Simulation summary

K2PdS2 (Cmc21, #36) by PET-OMAD-S (machine-learned potential) → compression modulus 34 GPa